Crystal, Symmetry, Theory, Remark, Formation energy per atom [eV per atom]
Na2AgBi, Cmcm, rev-vdW-DF2, doubtful: it includes the strain energy of another functional's geometry, -0.24